Calculated properties

Calculations on CH3CH2OH* → CH2CH2OH* + H* on Ru(0001) at a DMPD precoverage of 1.3 nm⁻² (1.59 nm² cell, dmpd: 2,4-dimethylpentadienyl) with RPBE//rev-vdW-DF2 (remark: the reactant is unbound in this method, so this means little) yield an activation barrier from the adsorbed reactant of 0.96 eV.
Calculations on the transition state of the gas-phase ligand exchange IrF6 + In(CH3)3 → Ir(CH3)F5 + In(CH3)2F (quartet path, step 2 of 2) with ωB97X-D3(BJ) yield a magnitude of the imaginary frequency of 222 cm-1, a F-In distance (additional bond between the two reactants) of 2.25 Å, a F-In Mayer bond order (additional bond between the two reactants) of 0.22, a total Hirshfeld charge on the first reactant's atoms of -0.48 e and a net spin population on the first reactant's atoms of 2.36.
Calculations on one Se atom on free-standing graphene with a divacancy whose 4 rim atoms are replaced by N with r2SCAN+rVV10 (remark: r2SCAN+rVV10 missed the one such barrier measured; the top is no saddle, but the path's highest minimum) yield an energy relative to the free atom (at the transition state for passing through) of -1.31 eV.
Calculations on the gas-phase insertion SiH3N(CH3)2 + GeH2 → CH3N(CH3)SiH2GeH3 with PW6B95-D3(BJ)//ωB97X-D3(BJ) (remark: the same calculation in ωB97M-V missed its lab check on activation energies; part of the path wasn't followed, so the barrier may be higher) yield a transition-state enthalpy at 298 K (relative to the separated reactants, singlet path) of -65.1 kJ/mol.
Calculations on OH adsorbed on Ir(111) precovered with 1.9 (Cp) per nm² (1.61 nm² cell) with RPBE//rev-vdW-DF2 (remark: the same calculation in rev-vdW-DF2 missed its lab check on clean surfaces; the layer has a lower arrangement that the search missed) yield a formation energy (against H2O(g) and H2(g)) of 0.60 eV.
Calculations on arsenic in an interstitial position (As_i) in rhombohedral Sb2Te3 in R-3m, #166 with DFT-HSE06 yield a distance from the As atom to its nearest neighbour, Te (charge +3) of 2.85 Å.
With DFT-r2SCAN, we obtain for an O atom (bonded to 2 In and 1 Ga; 4.00 Å from the defect) at an O vacancy (charge 0; the missing O was bonded to 3 Ga; nearest metals Ga at 2.2 Å, Ga at 2.3 Å, Ga at 2.3 Å, Zn at 2.8 Å and Ga at 3.1 Å) in amorphous InGaZnO_x (In/Ga/Zn molar ratio 1/4/1) (remark: such values missed their lab check; a learned potential made the glass; includes a lasting rearrangement of the glass) a quadrupole coupling C_Q of ¹⁷O of 5.41 MHz and a field-gradient asymmetry η of 0.24.
With RPBE//rev-vdW-DF2, we obtain for Hf(cyclo[CCHCHCHCH])Cp(NH)Cl adsorbed on Hf/N-terminated HfN(100) (remark: the same calculation in rev-vdW-DF2 missed its lab check) a formation energy (against Hf(s), CH4(g), HCl(g), NH3(g) and H2(g)) of 8.20 eV.
With r2SCAN-D4/SMD//B3LYP-D4, we obtain for the aqueous cleavage of the Si-N bond of Si(OSiH3)3-NHSiH3 (a cluster model of silicon oxynitride) by F⁻ with NH4⁺ (3 further explicit waters, etchant at 1 mol/L, its parts already together, associative path) (remark: this method missed its lab check) a Gibbs energy of the reactant complex relative to the separated reactants (25 °C) of 30.7 kJ/mol, a Gibbs energy of the first transition state relative to the separated reactants (Si-F forms, 25 °C) of 40.4 kJ/mol, a Gibbs energy of the first intermediate relative to the separated reactants (adduct, 25 °C) of 18.9 kJ/mol, a Gibbs energy of the second transition state relative to the separated reactants (H transfer, 25 °C) of 43.5 kJ/mol, a Gibbs energy of the second intermediate relative to the separated reactants (adduct, 25 °C) of 24.2 kJ/mol and a Gibbs energy of the third transition state relative to the separated reactants (Si-N breaks, 25 °C) of 48.4 kJ/mol.
With a mean-field microkinetic model on RPBE//rev-vdW-DF2 (worse than guessing on published processes), we obtain for thermal ALD of W on W(110) from W(C6H6)2, then HCHO (doses: 10 Pa for 2 s then 100 Pa for 10 s, with 5 s purges) (remark: this model missed its lab check; the model has no sink for the precursor's carbon, so any that stays limits growth; saturation is unsure, as dense layers rebuild the surface; no growth of W, with solid WC favoured; that may be false, as this functional puts deposition too far uphill) a net W growth per cycle (400 °C) of 0.00 atoms/nm².
With HSE06 (partly with r2SCAN force constants) + T-matrix and Boltzmann transport, we obtain for a gallium dopant on a tin site (Ga_Sn) in rutile O2Sn (charge state +1, free-carrier scattering neglected, defect concentration 1 × 10²⁰ cm⁻³, T = 300 K, RTA) (remark: the same calculation in r2SCAN missed its lab check on dopants that give free carriers; the defect's scattering is probably a little low) a phonon frequency (below which 50% of the heat is carried) of 2.5 THz and a phonon mean free path (below which 50% of the heat is carried) of 61 nm.
With DFT-r2SCAN, we obtain for a zirconium–carbon defect pair (Zr_Al–C_O) in alpha-Al2O3 in R-3c, #167 (ground-state structure at each charge state q) (remark: not checked against measurements) a lowest principal value of the elastic dipole (positive if it expands the crystal) (charge +1, Fermi level at the valence band top) of 18.1 eV, a middle principal value of the elastic dipole (positive if it expands the crystal) (charge +1, Fermi level at the valence band top) of 22.9 eV and a highest principal value of the elastic dipole (positive if it expands the crystal) (charge +1, Fermi level at the valence band top) of 33.2 eV.
Calculations on a rhodium dopant on a titanium site (Rh_Ti) in rutile O2Ti in P42/mnm, #136 (spin-1/2 defect with charge 0, near-C_2h configuration) with r2SCAN on HSE06 geometries yield a net spin on all the O atoms of 0.43 electrons, a net spin on all the Rh atoms of 0.59 electrons and a net spin on all the Ti atoms of -0.02 electrons.
Calculations on a Cl atom (bonded to Ga of the surface) of reacted Si2Cl6 (split into Cl5Si2 (on As) and Cl (on Ga)) on bare In0.5Ga0.5As (110) substrate (at a coverage of 0.69/nm²) with r2SCAN ΔSCF on r2SCAN+rVV10 geometries (remark: not checked against measurements; the alloy is an ordered stand-in; other products may be lower) yield a core-level Cl 2p3/2 binding-energy shift (relative to Cl bonded to Si in gaseous Si2Cl6) of -3.64 eV, an initial-state part of the Cl 2p3/2 shift (relative to Cl bonded to Si in gaseous Si2Cl6) of -1.67 eV and a final-state (screening) part of the Cl 2p3/2 shift (relative to Cl bonded to Si in gaseous Si2Cl6) of -1.97 eV.
With DD-r2SCAN, we obtain for Al on Si's site next to a vacancy of C in 3C-SiC in F-43m (in its lowest form at each charge) (remark: not checked against measurements) a transition level above valence band (+1/0) of 2.18 eV, a pressure coefficient of the transition level's height above the valence band (+1/0) of -1 meV/GPa and a pressure coefficient of the transition level's depth below the conduction band (+1/0) of -1 meV/GPa.
With r2SCAN ΔSCF on r2SCAN+rVV10 geometries, we obtain for a B atom (in B2H6; bonded to 4 H) of reacted B2H6 (rearranged) on bare MgO (100) substrate (at a coverage of 0.71/nm²) (remark: its lab check passed, but had no case like this; other products may be lower) a core-level B 1s binding energy (from the vacuum level of the adsorbate-free surface, calibrated to one measured line) of 193.08 eV.
Calculations on a rhenium dopant on an aluminum site (Re_Al) in AlSc in Pm-3m, #221 with DFT-r2SCAN (remark: not checked against measurements) yield a solution energy (against bulk Re and bulk Al) of -0.25 eV.
With DFT-r2SCAN, we obtain for an extra Ga atom in amorphous Ta40W35Si25 (relaxed from the largest voids, mean over sites) (remark: a learned potential made the glass) a Bader charge of Ga (at the easiest hop's saddle) of -0.46 e, a Bader volume of Ga (at the easiest hop's saddle) of 15.2 Å³, a magnetic moment of Ga (at the easiest hop's saddle) of 0 μB and a distance from Ga to its nearest atom (at the easiest hop's saddle) of 2.37 Å.
Calculations on a perovskite (BaZrO3)_8 cell with N occupying 1 and F occupying 1 of the O positions (lowest-energy supercell configuration found, free of stress, orthorhombic Pmm2, pseudocubic cell edges a ≤ b ≤ c, single domain at 0 K, clamped cell) with DFT-PBEsol (remark: the same calculation in r2SCAN+rVV10 missed its lab check; its symmetry isn't settled) yield a mean static permittivity of 51.7, a static permittivity along a of 50.5, a static permittivity along b of 47.6 and a static permittivity along c of 56.9.
With DFT-HSE06, we obtain for a vacancy–titanium defect pair (V_O–Ti_Zr) in m-O2Zr (charge +1, spin 1/2, on the O site with 3 Zr at a mean 2.09 Å, about C1 symmetry, nucleus: Zr with 7 O at 2.07 to 2.31 Å, 3.34 Å from the atom with the most spin) (remark: hardly checked against measurements for such a metal; the isotropic part is numerically unsure by about 3 MHz; the isotropic part lacks core polarization) a principal ⁹¹Zr hyperfine value (smallest in size) of -5.05 MHz, a principal ⁹¹Zr hyperfine value (middle in size) of -5.74 MHz and a principal ⁹¹Zr hyperfine value (largest in size) of -6.75 MHz.
With PBEsol ΔSCF on r2SCAN+rVV10 geometries, we obtain for an F atom (in F4Mo; bonded to Mo, and to Ga of the surface; F-Mo 2.15 Å, F-surface Ga 1.87 Å) of reacted MoF6 (split into F4Mo (on Ga and O) and 2 × F (on Ga)) on β-Ga2O3 (010) surface without adsorbates (at a coverage of 0.73/nm²) (remark: its lab check passed, but had no case like this; the surface is metastable, as it has a lower form; other products may be lower) a core-level F 1s binding energy (from the vacuum level of the adsorbate-free surface, calibrated to one measured line) of 691.28 eV.
Calculations on the gas-phase reaction Hf(CH3O)(MeCp)2(CH3) + cyclo[OSiH2OSiH2OSiH2] → Hf(OSiH2OSiH2OSiH2(cyclo[C(CH3)CHCHCHCH]))(CH3O)(MeCp)(CH3) (second reactant: a molecular model of a siloxane ring of three Si; surface modeled: silica) with transition-state theory with Eckart tunneling on PBE0-D3(BJ)//ωB97X-D3(BJ) (remark: not checked against measurements; a far lower saddle may exist) yield a log10 of the rate constant in cm³ molecule⁻¹ s⁻¹ (100 °C, high-pressure limit) of -38.3, a log10 of the rate constant in cm³ molecule⁻¹ s⁻¹ (200 °C, high-pressure limit) of -33.6, a log10 of the rate constant in cm³ molecule⁻¹ s⁻¹ (300 °C, high-pressure limit) of -30.5 and a log10 of the rate constant in cm³ molecule⁻¹ s⁻¹ (400 °C, high-pressure limit) of -28.3.
With HSE06 on r2SCAN geometries, we obtain for a Ga atom (bonded to 5 O; 3.93 Å from the defect) at an O vacancy (charge 0; the missing O was bonded to 3 Ga; nearest metals Ga at 1.5 Å, Ga at 1.7 Å, Ga at 2.4 Å, Ga at 3.1 Å and Ga at 3.4 Å) in amorphous Ga-Zn oxide (Ga:Zn = 5:1) (remark: such values missed their lab check; a learned potential made the glass) a quadrupole coupling C_Q of ⁷¹Ga of -28.7 MHz.
With B3LYP-D4/C-PCM, we obtain for the third transition state in the aqueous oxidation of the Ge-Si bond of Ge(OH)F2-SiH3 (a cluster model of SiGe) by peracetic acid (3 further explicit waters, etchant at 1 mol/L, multistep oxidation; at this point: 2 Ge-O bonds form, O-O breaks and H transfer) a Ge-Si distance (bond to the leaving group) of 3.185 Å and a magnitude of the imaginary frequency of 417 cm-1.
Calculations on the etch step *Al + *NH2 + HCl(g) → *Al-Cl + NH3(g) (HCl turning NH2 into NH3; once the site has reacted with 1 HCl) on AlN(10-10), with one OH on each top Al and one H on each top N (0.93 nm² cell) with r2SCAN+rVV10 (remark: the path doesn't form the gaseous product; the surface is metastable, as it has a lower form; charges from the smooth valence density) yield a Bader charge of the reacting N atom at the transition state of -1.76 e, a Bader charge of the reacting Cl atom at the transition state of -0.63 e and a Bader charge of the reacting H atom at the transition state of 0.45 e.
Calculations on a Si dangling bond (backed by two Si and one Ge) with added Cl near the interface of HfO2/SiO2 on Si0.5Ge0.5(001) strained to Si (distance into Si0.5Ge0.5 from interface 1: 0.6 Å (upper (001) face of Si0.5Ge0.5, SiO2 overlayer)) with DFT-HSE06 (remark: one site in one model; the site was built around H, so may be tight; a lower structure may be missing; not checked against measurements) yield a passivation reaction energy (negative if exothermic) exchanging atoms with Cl2 molecules (Fermi level at mid-gap of Si0.5Ge0.5) of -2.66 eV and a passivation reaction energy (negative if exothermic) from HCl, releasing 1/2 H2 (Fermi level at mid-gap of Si0.5Ge0.5) of -1.68 eV.
Calculations on the reaction F* + H* → HF(g) (recombinative desorption) at the two atoms of one dimer (Si-F and Si-H) on otherwise chlorine-terminated Si(001)-2×1 surface (calculated in a cell of 2.36 square nanometers) with HSE06-D3(BJ)//r2SCAN+rVV10 (remark: its k-points omit Γ, so the gap may be too wide) yield a calculated gap of the thin slab with its surface states (before the step) of 2.29 eV, a highest occupied level of the slab (before the step, relative to vacuum) of -6.66 eV, a lowest unoccupied level of the slab (before the step, relative to vacuum) of -4.38 eV, a calculated gap of the thin slab with its surface states (after the step, with any gaseous product gone) of 1.55 eV, a highest occupied level of the slab (after the step, with any gaseous product gone, relative to vacuum) of -6.30 eV and a lowest unoccupied level of the slab (after the step, with any gaseous product gone, relative to vacuum) of -4.75 eV.
Calculations on the gas-phase dissociative electron attachment e⁻ + CoCp(C4H6) → CoCp⁻ + 1,3-C4H6 (ligand: butadiene) with B2GP-PLYP-D3(BJ)//ωB97X-D3(BJ) (remark: not checked against measurements; a structure keeps a stray imaginary mode) yield a thermochemical threshold energy at 0 K of 2.57 eV.
Calculations on Ta in Im-3m, #229 (under uniaxial tension along [110], all other stress components relaxed) with DFT-r2SCAN (remark: past the first instability in r2SCAN) yield a volume change (at 7.5% tensile strain) of 2.4 %.
Calculations on a technetium dopant on a silicon site (Tc_Si) in low quartz (O2Si) (charge +1, spin 1, about C2 symmetry, nucleus: Tc with 4 O at 1.80 Å, part of the defect and with the most spin) with DFT-HSE06 (remark: not checked against measurements) yield a quadrupole coupling eQVzz/h of ⁹⁹Tc of -12.6 MHz and a field-gradient asymmetry η of 0.08.
With ωB97M-V//r2SCAN+rVV10, we obtain for the reaction HfI2* + F* + HI(g) → HfI3* + HF(g) at the added Hf atom (originally bonded to 6 F) on HfF4(100) with one added HfF4 unit (1.52 nm² cell) (remark: not checked against measurements) a reaction energy of the ligand's uptake of 0.46 eV.
Calculations on a C atom (bonded to 3 H and N; one of 4 alike) of intact adsorbed SiMe2(NMe2)2 on fluorinated monoclinic HfO2(001) with 7.6 × 10¹⁴ bridging F atoms/cm² (at a coverage of 0.95/nm²) with r2SCAN ΔSCF on r2SCAN+rVV10 geometries (remark: its lab check passed, but had no case like this; one of several forms of this termination; the surface is metastable, as it has a lower form) yield a core-level C 1s binding energy (from the vacuum level of the adsorbate-free surface, calibrated to one measured line) of 291.31 eV.